Calculated properties

compound	system	method	remark	result
gaseous VCl3(OSiMe3)	name: trichloro(trimethylsiloxo)vanadium	binary-encounter-Bethe (BEB) theory on Hartree-Fock orbitals with an ωB97M-V threshold	not checked against measurements; its ionization threshold is unsure	peak value of the total electron ionisation cross-section Q_ion 24.0 Å²; incident electron energy at maximum ionization cross section 76 eV
gaseous Ti(OMe)4	name: tetramethoxotitanium	binary-encounter-Bethe (BEB) theory on G0W0 levels//ωB97X-D3(BJ)	not checked against measurements	peak value of the total electron ionisation cross-section Q_ion 23.5 Å²; incident electron energy at maximum ionization cross section 82 eV
gaseous SO2I2	name: diiododioxosulfur	binary-encounter-Bethe (BEB) theory on G0W0 levels//ωB97X-D3(BJ)	this method missed its lab check	peak value of the total electron ionisation cross-section Q_ion 15.6 Å²
gaseous TaCl3(OtBu)	name: (tert-butoxo)trichlorotantalum	binary-encounter-Bethe (BEB) theory on G0W0 levels//ωB97X-D3(BJ)	not checked against measurements	peak value of the total electron ionisation cross-section Q_ion 27.9 Å²; incident electron energy at maximum ionization cross section 72 eV
gaseous Sb(OMe)	name: methoxoantimony	binary-encounter-Bethe (BEB) theory on G0W0 levels//ωB97X-D3(BJ)	this method missed its lab check	peak value of the total electron ionisation cross-section Q_ion 9.69 Å²
gaseous Zn(NHMe)2	name: bis(methylamido)zinc	binary-encounter-Bethe (BEB) theory on Hartree-Fock orbitals with an ωB97M-V threshold	this method missed its lab check	peak value of the total electron ionisation cross-section Q_ion 13.7 Å²
gaseous Zn(OH)2	name: dihydroxozinc	binary-encounter-Bethe (BEB) theory on Hartree-Fock orbitals with an ωB97M-V threshold	this method missed its lab check	peak value of the total electron ionisation cross-section Q_ion 6.49 Å²
gaseous AlH3(py)	name: trihydrido(pyridine)aluminium	binary-encounter-Bethe (BEB) theory on Hartree-Fock orbitals with an ωB97M-V threshold	this method missed its lab check	peak value of the total electron ionisation cross-section Q_ion 15.7 Å²
gaseous MoO(Me-amd)	name: (N,N'-dimethylacetamidinato)oxomolybdenum	binary-encounter-Bethe (BEB) theory on G0W0 levels//ωB97X-D3(BJ)	not checked against measurements	peak value of the total electron ionisation cross-section Q_ion 22.9 Å²; incident electron energy at maximum ionization cross section 76 eV
gaseous AlHEt2	name: diethylhydridoaluminium	binary-encounter-Bethe (BEB) theory on Hartree-Fock orbitals with an ωB97M-V threshold	this method missed its lab check	peak value of the total electron ionisation cross-section Q_ion 14.9 Å²
gaseous SiF3Br	name: bromotrifluorosilane	binary-encounter-Bethe (BEB) theory on Hartree-Fock orbitals with an ωB97M-V threshold	this method missed its lab check; its ionization threshold is unsure	peak value of the total electron ionisation cross-section Q_ion 8.12 Å²
gaseous Se(OH)(OMe)	name: hydroxo(methoxo)selenium	binary-encounter-Bethe (BEB) theory on G0W0 levels//ωB97X-D3(BJ)	this method missed its lab check	peak value of the total electron ionisation cross-section Q_ion 10.9 Å²
gaseous RuOBr4	name: tetrabromooxoruthenium	binary-encounter-Bethe (BEB) theory on G0W0 levels//ωB97X-D3(BJ)	not checked against measurements	peak value of the total electron ionisation cross-section Q_ion 23.5 Å²; incident electron energy at maximum ionization cross section 66 eV
gaseous IrHF2	name: difluorohydridoiridium	binary-encounter-Bethe (BEB) theory on G0W0 levels//ωB97X-D3(BJ)	not checked against measurements	peak value of the total electron ionisation cross-section Q_ion 8.61 Å²; incident electron energy at maximum ionization cross section 92 eV
gaseous SnCl4	name: tin tetrachloride	binary-encounter-Bethe (BEB) theory on G0W0 levels//ωB97X-D3(BJ)	this method missed its lab check	peak value of the total electron ionisation cross-section Q_ion 16.3 Å²
gaseous GaCl(PH3)	name: chloro(phosphine)gallium	binary-encounter-Bethe (BEB) theory on G0W0 levels//ωB97X-D3(BJ)	this method missed its lab check	peak value of the total electron ionisation cross-section Q_ion 12.4 Å²
gaseous MoS3	name: molybdenum trisulfide	binary-encounter-Bethe (BEB) theory on G0W0 levels//ωB97X-D3(BJ)	not checked against measurements	peak value of the total electron ionisation cross-section Q_ion 17.6 Å²; incident electron energy at maximum ionization cross section 60 eV
gaseous GaMe3(PH3)	name: trimethyl(phosphine)gallium	binary-encounter-Bethe (BEB) theory on Hartree-Fock orbitals with an ωB97M-V threshold	this method missed its lab check	peak value of the total electron ionisation cross-section Q_ion 17.3 Å²
gaseous IrClBr2	name: dibromochloroiridium	binary-encounter-Bethe (BEB) theory on G0W0 levels//ωB97X-D3(BJ)	not checked against measurements	peak value of the total electron ionisation cross-section Q_ion 18.1 Å²; incident electron energy at maximum ionization cross section 66 eV
gaseous AlMe3(PMe3)	name: trimethyl(trimethylphosphine)aluminium	binary-encounter-Bethe (BEB) theory on G0W0 levels//ωB97X-D3(BJ)	this method missed its lab check	peak value of the total electron ionisation cross-section Q_ion 27.2 Å²
gaseous GeMe3(SiMe3)	name: trimethyl(trimethylsilyl)germane	binary-encounter-Bethe (BEB) theory on Hartree-Fock orbitals with an ωB97M-V threshold	this method missed its lab check	peak value of the total electron ionisation cross-section Q_ion 24.5 Å²
gaseous Te(NMe2)2	name: bis(dimethylamido)tellurium	binary-encounter-Bethe (BEB) theory on Hartree-Fock orbitals with an ωB97M-V threshold	this method missed its lab check	peak value of the total electron ionisation cross-section Q_ion 20.2 Å²
gaseous AlH2(OEt)	name: ethoxodihydridoaluminium	binary-encounter-Bethe (BEB) theory on G0W0 levels//ωB97X-D3(BJ)	this method missed its lab check	peak value of the total electron ionisation cross-section Q_ion 11.3 Å²
gaseous SiCl3(O2CH)	name: trichloro(formato)silane	binary-encounter-Bethe (BEB) theory on G0W0 levels//ωB97X-D3(BJ)	this method missed its lab check	peak value of the total electron ionisation cross-section Q_ion 16.8 Å²
gaseous Mo(iPrCp)2H	name: hydridobis(isopropylcyclopentadienyl)molybdenum	binary-encounter-Bethe (BEB) theory on G0W0 levels//ωB97X-D3(BJ)	not checked against measurements	peak value of the total electron ionisation cross-section Q_ion 50.5 Å²; incident electron energy at maximum ionization cross section 69 eV
gaseous Mo(CO)4(PH3)	name: tetracarbonyl(phosphine)molybdenum	binary-encounter-Bethe (BEB) theory on G0W0 levels//ωB97X-D3(BJ)	not checked against measurements	peak value of the total electron ionisation cross-section Q_ion 23.7 Å²; incident electron energy at maximum ionization cross section 78 eV
gaseous SiCl3(hmds)	name: (bis(trimethylsilyl)amino)trichlorosilane	binary-encounter-Bethe (BEB) theory on G0W0 levels//ωB97X-D3(BJ)	this method missed its lab check	peak value of the total electron ionisation cross-section Q_ion 40.6 Å²
gaseous NH2	name: amino radical	binary-encounter-Bethe (BEB) theory on Hartree-Fock orbitals with an ωB97M-V threshold	this method missed its lab check	peak value of the total electron ionisation cross-section Q_ion 2.49 Å²
gaseous Cu(thd)	name: (2,2,6,6-tetramethyl-3,5-heptanedionato)copper	binary-encounter-Bethe (BEB) theory on G0W0 levels//ωB97X-D3(BJ)	not checked against measurements	peak value of the total electron ionisation cross-section Q_ion 37.0 Å²; incident electron energy at maximum ionization cross section 80 eV
gaseous BFBr2	name: dibromofluoroborane	binary-encounter-Bethe (BEB) theory on G0W0 levels//ωB97X-D3(BJ)	this method missed its lab check	peak value of the total electron ionisation cross-section Q_ion 10.5 Å²
gaseous SnEtCl2	name: dichloro(ethyl)tin	binary-encounter-Bethe (BEB) theory on Hartree-Fock orbitals with an ωB97M-V threshold	this method missed its lab check	peak value of the total electron ionisation cross-section Q_ion 15.4 Å²
gaseous Hnacnac	name: N,N'-dimethyl-2,4-pentanediimine (enamine)	binary-encounter-Bethe (BEB) theory on G0W0 levels//ωB97X-D3(BJ)	this method missed its lab check	peak value of the total electron ionisation cross-section Q_ion 24.7 Å²